Computed values

We ran HSE06@PBE on Sn2GeSi3N8 (space group Pm) (+1% biaxial strain in the (001) plane) and found that its calculated band gap is 3.32 eV.
When CaHfO3 (calcium hafnate) (space group Pm-3m) (on the lattice of SrHfO3) is calculated with PBEsol, the calculated band gap is 3.55 eV.
We ran HSE06 on La2RuAlO6 (space group P4/mmm) (at 4 GPa) and found that its calculated band gap is 0.00 eV.
When Zn2ScAl3O8 (space group Cm) is calculated with r2SCAN+rVV10, the calculated band gap is 3.30 eV.